First-principles data

Cd2BiAsO6 in Cmc21, neutral Bi_Cd, relative to the pure elements, supercell of 40 atoms by PBEsol → E_form 1.05 eV
BaPt4In in F-43m, neutral V_Ba, relative to the pure elements, supercell of 24 atoms by r2SCAN → E_form 1.97 eV
CaFe2Si2 in I4/mmm, neutral V_Fe, relative to the pure elements, supercell of 25 atoms by r2SCAN → E_form 1.80 eV
NiCu2Al4 in I4/mmm, neutral Al_Ni, relative to the pure elements, supercell of 28 atoms by PET-OMat-S (machine-learned potential) → E_form 2.23 eV
TiV2 in Fd-3m, neutral Vac_V, supercell of 24 atoms, under titanium-rich conditions by r2SCAN+rVV10 (remark: doubtful: it includes the strain energy of another functional's geometry) → E_form 0.97 eV
In3GaTe3S in Cm, neutral V_S, relative to the pure elements, supercell of 32 atoms by TM (remark: doubtful: it includes the strain energy of another functional's geometry) → E_form 2.23 eV
InGaPAs in Pm, neutral V_Ga (site 3 of 3), relative to the pure elements, supercell of 24 atoms by LDA (remark: doubtful: it includes the strain energy of another functional's geometry) → E_form 3.84 eV
TaW3S7Se in Cm, neutral W_i, relative to the pure elements, supercell of 24 atoms by SevenNet-0 (machine-learned potential) (remark: doubtful: it includes the strain energy of another functional's geometry) → E_form 1.69 eV
ZrPdAg in P63/mmc, neutral Zr_Pd, relative to the pure elements, supercell of 36 atoms by PBEsol (remark: doubtful: the cell's symmetry or starting geometry may have kept it from a lower structure) → E_form 2.47 eV
Ba2LiOsO6 in Fm-3m, neutral Li vacancy, 40-atom cell, from the pure elements by MACE-MPA-0 (machine-learned potential) → E_form 3.42 eV
SnGe2Si4 in Imm2, neutral Si_Ge (next to 2 Ge and 2 Sn), relative to the pure elements, supercell of 28 atoms by HSE06 (remark: doubtful: it includes the strain energy of another functional's geometry) → E_form 0.08 eV
Al2O3 in Pm, neutral V_Al (site 5 of 6), supercell of 30 atoms, under aluminum-rich conditions by LAK (remark: doubtful: it includes the strain energy of another functional's geometry) → E_form 11.85 eV
Sc5Co2As in Fmmm, neutral Sc vacancy (9-fold site), 32-atom cell, from the pure elements by MACE-MPA-0 (machine-learned potential) → E_form 1.81 eV
Rh3Cu in C2/m, neutral O interstitial, 32-atom cell, Cu-rich by MACE-MPA-0 (machine-learned potential) → E_form 2.39 eV
Rh2Pt7 in P-31m, neutral V_Pt (next to 10 Pt and 2 Rh), supercell of 27 atoms, under rhodium-rich conditions by r2SCAN+D3(BJ)-ATM → E_form 0.78 eV
TiMo3Se7Te in P1, neutral O_i, relative to the pure elements, supercell of 24 atoms by SOGGA11 (remark: doubtful: it includes the strain energy of another functional's geometry) → E_form -0.14 eV